{"formula": "monoclinic BaTeF", "sg": "C2/m", "xc": "r2SCAN+rVV10", "nearest neighbours (Ba–F) [Å]": 2.69, "nearest neighbours (Te–Te) [Å]": 2.73}
{"formula": "hexagonal ordered Mg2PdIn0.5Ga0.5", "sg": "P-6m2", "xc": "DFT-r2SCAN", "nearest neighbours (Pd–Ga) [Å]": 2.61, "nearest neighbours (Pd–In) [Å]": 2.61, "nearest neighbours (Mg–Pd) [Å]": 2.80}
{"formula": "TbAl3", "sg": "R-3m", "xc": "DFT-r2SCAN", "nearest neighbours (Al–Al) [Å]": 2.71, "nearest neighbours (Tb–Al) [Å]": 2.97}
{"formula": "tetragonal LaIrPdAs2", "sg": "P4/nmm", "xc": "DFT-r2SCAN", "nearest neighbours (Ir–As) [Å]": 2.46, "nearest neighbours (Pd–As) [Å]": 2.61, "nearest neighbours (La–As) [Å]": 3.29}
{"formula": "tetragonal V5GaB2", "sg": "I4/mcm", "xc": "DFT-r2SCAN", "nearest neighbours (B–B) [Å]": 1.90, "nearest neighbours (V–B) [Å]": 2.22, "nearest neighbours (V–Ga) [Å]": 2.50}
{"formula": "tetragonal AgAu2Bi", "sg": "P4/mmm", "xc": "DFT-r2SCAN", "nearest neighbours (Ag–Au) [Å]": 3.06, "nearest neighbours (Au–Bi) [Å]": 3.06}
{"formula": "hexagonal Yb5Si3", "sg": "P63/mcm", "xc": "DFT-r2SCAN", "nearest neighbours (Yb–Si) [Å]": 2.88}
{"formula": "tetragonal HfTaGe", "sg": "I4/mmm", "xc": "DFT-r2SCAN", "nearest neighbours (Ta–Ta) [Å]": 2.73, "nearest neighbours (Hf–Ge) [Å]": 2.77}